{"compound": "Ge₂N₄Si", "space_group": "P2₁/m", "system": "biaxially strained by +3% in the (010) plane, cell otherwise fixed", "method": "LDA", "average electron effective mass [m0]": 0.33}